1. wurtzite ZnO, complex formed by a vacancy on the Zn sublattice and a Ga atom occupying a Zn lattice site (V(Zn)–Ga(Zn)), charge 0, spin 1/2, about C1 symmetry, nucleus: Zn with 4 O at 1.97 to 1.98 Å, 3.55 Å from the atom with the most spin: PBEsol on HSE06 geometries (remark: the isotropic part lacks core polarization) isotropic hyperfine coupling constant of ⁶⁷Zn -3.01 MHz, axial component (A∥ − A_iso)/2 of the ⁶⁷Zn hyperfine tensor -0.47 MHz